HSE06 run on elemental silicon, C–Pt complex (CSi–PtSi), charge -1, spin 1/2, about Cs symmetry, nucleus: Pt with 1 C at 2.19 Å and 3 Si at 2.34 to 2.40 Å, part of the defect and with the most spin (remark: transition-metal guests' couplings missed their lab check; much of the isotropic part may be the PAW potential's error; the orbital term is left out, and may be large) finished: A_iso(¹⁹⁵Pt) = -288 MHz
DD-PBE0 on HSE06 geometries run on beta-Si3N4 in P63/m, interstitial Pt, charge +1, spin 1/2, about Ci symmetry, nucleus: Pt with 6 N at 2.40 to 2.67 Å, part of the defect and with the most spin (remark: transition-metal guests' couplings missed their lab check; much of the isotropic part may be the PAW potential's error; the orbital term is left out, and may be large) finished: A_iso(¹⁹⁵Pt) = -2393 MHz